Simulation summary

| Compound | Symmetry | Theory | Electrons per atom (filled shells, C 2p) | Band centre from the valence band top (filled shells, C 2p) [eV] | Electrons per atom (filled shells, H 1s) | Band centre from the valence band top (filled shells, H 1s) [eV] | Electrons per atom (filled shells, O 2p) | Band centre from the valence band top (filled shells, O 2p) [eV] |
|---|---|---|---|---|---|---|---|---|
| C₂₀H₃₉N₅O₇ | P1, no. 1 | r2SCAN+rVV10 | 2.8 | -5.10 | 0.6 | -5.18 | 4.7 | -2.95 |